Formula  Symmetry  Case  Method  Remark  Relaxation energy in charge state +1, from the equilibrium geometry of charge state 0 [eV]  Huang-Rhys parameter for charge state +1, from the relaxed geometry of charge state 0  ħω_eff, charge state q = +1, along the +1/0 configuration coordinate [meV]  Relaxation energy in charge state 0, from the equilibrium geometry of charge state +1 [eV]  Huang-Rhys parameter for charge state 0, from the relaxed geometry of charge state +1  ħω_eff, charge state q = 0, along the +1/0 configuration coordinate [meV]
4H-silicon carbide  P6$_{3}$mc  Sc-on-Si substitution next to an As-on-Si substitution (Sc$_{\mathrm{Si}}$–As$_{\mathrm{Si}}$), on the hexagonal site of Si and the quasi-cubic site of Si, net spin 1 μB at charge +1 and 0 μB at charge 0  HISS  such values missed their lab check  0.48  8.1  54  0.52  8.5  56
diamond cubic Si  Fd-3m  N on Si's site next to S on Si's site, net spin 0 μB at charge +1 and 1 μB at charge 0  HSE06  depends on the cell's size; such values missed their lab check  0.02  0.69  28  0.02  0.65  26